Computed values

DFT-PBEsol run on SrCu2GeSb2 in P-3m1 finished: elastic constant C33 = 63.75 GPa, elastic constant C44 = 18.48 GPa, Poisson's ratio (Hill average) = 0.351, longitudinal speed of sound in a polycrystal = 3.562 km/s, transverse speed of sound in a polycrystal = 1.709 km/s, elastic Debye temperature = 204.7 K